| Compound | Symmetry | System | Method | Remark | Result |
|---|---|---|---|---|---|
| Sc2NbZn | P4/mmm, No. 123 | -1.2% biaxial strain in the (100) plane | PET-OMat-S (machine-learned potential) | - | elastic strain energy 2.594 meV/atom; average in-plane stress (tensile positive) -1.772 GPa |
| RbScO2 | P6_3/mmc, No. 194 | -2% uniaxial strain along [1-100] | DFT-PBEsol | - | elastic strain energy 3.612 meV/atom; σ (uniaxial, tension positive) -4.050 GPa |
| CdHg3O4 | Pm, No. 6 | +2% biaxial strain in the (010) plane, other dimensions held | PET-MAD-S 1.6+D3(BJ) (machine-learned potential) | - | elastic strain energy 6.623 meV/atom; average in-plane stress (tensile positive) 3.229 GPa |
| B1 AlN | - | -0.8% uniaxial strain along [111] | PET-OMAD-S (machine-learned potential) | - | elastic strain energy 1.090 meV/atom; σ (uniaxial, tension positive) -5.217 GPa |
| Al2SbAs | P4/mmm | +2.4% uniaxial strain along [110], other dimensions held | DFT-PBEsol | doubtful | elastic strain energy 5.188 meV/atom |
| MgS2 | Pa-3 | -2% biaxial strain in the (001) plane | DFT-r2SCAN | - | elastic strain energy 7.265 meV/atom; average in-plane stress (tensile positive) -3.125 GPa |
| BaWSe4 | I4_1/amd, No. 141 | -2% biaxial strain in the (001) plane | PET-OMat-S+D3(BJ) (machine-learned potential) | - | elastic strain energy 4.633 meV/atom; average in-plane stress (tensile positive) -1.121 GPa |
| GaAl2N2P | Cm, No. 8 | +2.4% biaxial strain in the (100) plane | PET-OMat-S (machine-learned potential) | - | elastic strain energy 13.46 meV/atom; average in-plane stress (tensile positive) 6.269 GPa |